First-principles data

Formula & Space group & System & Functional & Remark & Result & expt. \\
\hline
Pb$_{2}$AsNbO$_{6}$ & Amm2 & - & PBE & - & crystallographic density D$_{x}$ 6.921 g/cc; mean nearest-neighbour (NN) spacing 1.946 Å; length of lattice vector a 8.100 Å; unit-cell parameter b 5.964 Å; unit cell dimension c 6.737 Å; average of the 2 shortest interatomic distances from the As site 1.791 Å & - \\
Ba3PSb & Pmm2 & - & PBEsol & - & crystallographic density D$_{x}$ 4.060 g/cc; mean nearest-neighbour (NN) spacing 3.235 Å; length of lattice vector a 5.008 Å; unit-cell parameter b 5.914 Å; unit cell dimension c 7.799 Å; mean radius of the first coordination shell around the barium site 3.553 Å & - \\
In$_{3}$NAs$_{2}$ & P3m1 & - & r2SCAN & - & crystallographic density D$_{x}$ 5.888 g/cc; mean nearest-neighbour (NN) spacing 2.406 Å; length of lattice vector a 4.054 Å; unit cell dimension c 10.07 Å; average of the 4 shortest interatomic distances from the As site 2.584 Å & - \\
VP (vanadium phosphide) & Fm$\bar{3}$m & - & PBE & doubtful & crystallographic density D$_{x}$ 4.885 g/cc; mean nearest-neighbour (NN) spacing 2.406 Å; length of lattice vector a 4.811 Å; average of the 6 shortest interatomic distances from the P site 2.406 Å & VP (P63/mmc): density = 4.993 g/cm³ (X-ray) \\
Na$_{6}$GeTe & P$\bar{6}$m2 & - & PBE & - & crystallographic density D$_{x}$ 2.363 g/cc; mean nearest-neighbour (NN) spacing 2.981 Å; length of lattice vector a 5.340 Å; unit cell dimension c 9.625 Å; average of the 2 shortest interatomic distances from the Ge site 2.915 Å & - \\
GaAlPBi & P1 & - & PBE & - & crystallographic density D$_{x}$ 5.264 g/cc; mean nearest-neighbour (NN) spacing 2.497 Å; length of lattice vector a 8.420 Å; unit-cell parameter b 8.424 Å; unit cell dimension c 8.437 Å & - \\
Sn$_{5}$CdO$_{6}$ & P4mm & - & r2SCAN+D3(BJ) & - & crystallographic density D$_{x}$ 6.485 g/cc; mean nearest-neighbour (NN) spacing 2.203 Å; length of lattice vector a 3.820 Å; unit cell dimension c 14.07 Å; average of the 4 shortest interatomic distances from the Cd site 2.202 Å & - \\
CoCu$_{3}$Al$_{8}$ & C2 & - & PBE & - & crystallographic density D$_{x}$ 4.415 g/cc; mean nearest-neighbour (NN) spacing 2.469 Å; length of lattice vector a 7.623 Å; unit-cell parameter b 6.016 Å; unit cell dimension c 7.841 Å; β (conventional cell) 103.1 deg & - \\
KTlBr2 & P-3m1 & - & PBE & - & crystallographic density D$_{x}$ 4.385 g/cc; mean nearest-neighbour (NN) spacing 3.359 Å; length of lattice vector a 4.656 Å; unit cell dimension c 8.135 Å; average of the 6 shortest interatomic distances from the Br site 3.371 Å & - \\
AgI (silver(I) iodide) & Fm$\bar{3}$m & -0.8% biaxial strain in the (001) plane & PBEsol & - & crystallographic density D$_{x}$ 7.339 g/cc; mean nearest-neighbour (NN) spacing 2.968 Å; shortest I–X distance (X in the first shell) 2.968 Å; d$_{max}$ from I to its first coordination shell 3.014 Å; ε$_{zz}$ (z normal to the (001) plane) 0.739 % & unstrained AgI (α, hexagonal, P63mc): density = 5.683 g/cm³ (293 K) \\
CrSnS$_{4}$ & Cmmm & - & PBE & - & crystallographic density D$_{x}$ 3.971 g/cc; mean nearest-neighbour (NN) spacing 2.396 Å; length of lattice vector a 8.172 Å; unit-cell parameter b 8.210 Å; unit cell dimension c 3.727 Å; average of the 6 shortest interatomic distances from the Sn site 2.565 Å & - \\
IrCo$_{4}$Si$_{10}$ & I4/mmm & - & PBE & - & crystallographic density D$_{x}$ 5.883 g/cc; mean nearest-neighbour (NN) spacing 2.328 Å; length of lattice vector a 3.807 Å; unit cell dimension c 27.61 Å; average of the 8 shortest interatomic distances from the Ir site 2.476 Å & - \\
CuGaSi & P4$_{2}$/mmc & - & PBE & - & crystallographic density D$_{x}$ 5.437 g/cc; mean nearest-neighbour (NN) spacing 2.521 Å & - \\
Pt2NiIn & C2/m & - & LDA & - & crystallographic density D$_{x}$ 15.89 g/cc; mean nearest-neighbour (NN) spacing 2.666 Å; length of lattice vector a 8.865 Å; unit-cell parameter b 2.909 Å; unit cell dimension c 4.680 Å; β (conventional cell) 102.5 deg & - \\
In$_{7}$GaWSe$_{7}$ & P3m1 & - & r2SCAN+rVV10 & - & crystallographic density D$_{x}$ 6.068 g/cc; mean nearest-neighbour (NN) spacing 2.601 Å; length of lattice vector a 3.800 Å; unit cell dimension c 35.23 Å; average of the 3 shortest interatomic distances from the W site 2.549 Å & - \\
ordered InSe$_{0.5}$S$_{0.5}$ & P$\bar{6}$m2 & P-6m2 order with 0% unlike pairs & PBE+D3(BJ) & - & crystallographic density D$_{x}$ 5.105 g/cc; mean nearest-neighbour (NN) spacing 2.598 Å; length of lattice vector a 3.958 Å; unit cell dimension c 32.66 Å & - \\